Calculated properties

Cu diffusion along the [1-100] symmetric tilt boundary with a (11-22) boundary plane in hcp Ru was studied in GGA-PBEsol (remark: the same calculation in r2SCAN missed its lab check), where its segregation energy, E_seg, with respect to the most stable bulk site in Ru (negative for attraction) equals -0.27 eV.